DFT results

CrTeI (P3m1) by r²SCAN+rVV10 => mass per unit volume 5.75 g/cm^3, E_compound − E_competing phases -2 meV per atom, cohesive energy per atom 3.11 eV/atom
monoclinic Cs3MgInSn3 (No. 11) by DFT (r2SCAN) => E_form -0.34 eV/atom
triclinic Na6Mn3Si2O10 (No. 1) by r²SCAN+U => energy lowering from the trial's own spin structure to the most stable one found, whether collinear or non-collinear 10.2 meV per magnetic atom, energy gain of noncollinear order at fixed geometry 9.5 meV per magnetic atom, angle between the nearest non-collinear spins 131 degrees, energy gain of noncollinear order over the lowest collinear state 10.2 meV per magnetic atom, stabilisation energy of non-coplanar magnetic order with respect to the lowest-energy planar or collinear order 0.0 meV per magnetic atom, stabilization energy of the lowest collinear or noncollinear state relative to the ferromagnet 125 meV per magnetic atom
NbAuSn2 (I4/mmm) by DFT (r2SCAN) => mass per unit volume 10.88 g/cm^3, E_compound − E_competing phases 213 meV per atom, cohesive energy per atom 4.03 eV/atom, DOS(EF) 0.22 per eV per atom
monoclinic CoCrF7 (No. 12) by r²SCAN+U+rVV10 => average volume per atom 11.7 A^3/atom
rocksalt LiBr by the relaxation of a second structure type (r²SCAN+rVV10) => calculated Eg^KS(zinc-blende phase) − Eg^KS(initial phase) -0.31 eV, relative change in volume on going to the zincblende phase 21.6 %
Cr2WO6 (P321) by r²SCAN+U => highest magnetic moment on any atom 2.48 μ_B, saturation magnetisation μ_0M_s 0.75 T, min(E_non-FM) − EFM 7 meV per magnetic atom [measured: Cr2WO6 (tetragonal, P42/mnm): ordered moment 2.1 μB (for Cr, neutron diffraction)]
(114)-oriented tetragonal CsFeTe2 surface (No. 119) by r²SCAN+rVV10 (remark: may be polar) => surface formation energy 0.41 J/m²